First-principles data

With optB88-vdW//rev-vdW-DF2, we obtain for cyclo[CH(O)CH2CHCHCHCH]* + O* → cyclo[CCHCH2CH(O)CHCH]* + OH* on Ru(10-15) (remark: the same calculation in rev-vdW-DF2 missed its lab check) an activation barrier from the separately adsorbed reactants of 1.46 eV.
Calculations on the reaction between adsorbed cyclopentadienyl and an adsorbed oxygen atom on molybdenum (111) giving cyclo[CCHCHCHCH] and OH (both adsorbed) with optB88-vdW//rev-vdW-DF2 (remark: the same calculation in rev-vdW-DF2 missed its lab check; the barrier may be far too high, as the path may not begin at the reactant's lowest pose) yield an activation barrier from the separately adsorbed reactants of 1.34 eV.